GGA-PBEsol gives SiWO5 [Pm] an avg. NN distance at the Si site (5 neighbors) of 1.748 Å.

GGA-PBEsol gives Si6C5 [C2/m] an avg. NN distance at the Si site (5 neighbors) of 2.041 Å.